Simulation summary

Pt in Fm-3m, cubic by rev-vdW-DF2 => highest phonon frequency, without LO-TO splitting 187 cm-1, zero-point energy 0.021 eV/atom, vibrational entropy at 298 K per mole of formula units 41.9 J/(mol K)
Al8Mo3 in C2/m, monoclinic, exchange of a host Mo atom with a neighboring Mo vacancy, Mo(4i) → equivalent site, d = 3.63 Å, fractional (Δx, Δy, Δz) = (0, -1, 0), cell angle β = 101° by RPBE (remark: not checked against measurements) => energy barrier 5.76 eV
non-crystalline InGaZnO4 formed by cooling at 3 kelvin per picosecond, O atom (bonded to 1 In, 2 Ga and 1 Zn; 3.37 Å from the defect) at an O vacancy holding one H (charge -1; as H on metal; the missing O was bonded to 2 In and 1 Zn; nearest metals Zn at 1.4 Å, Ga at 1.5 Å, In at 2.4 Å, Zn at 2.9 Å and Zn at 3.5 Å) by LAK on r²SCAN geometries (remark: such values missed their lab check; a learned potential made the glass; metals trap two of the electrons, and in HSE06 such forms are almost never as stable as charge +1) => quadrupole coupling C_Q of ¹⁷O -2.02 MHz
α-Bi2Te3, B in an interstitial position (B(i)) by r²SCAN+rVV10 with HSE06 band edges + a hydrogenic model with r²SCAN's band mass (remark: a lower state may be missing; spin-orbit coupling matters here, and is left out; this method missed its lab check) => transition level above valence band (+1/0) 0.84 eV, transition level below conduction band (+1/0) 0.00 eV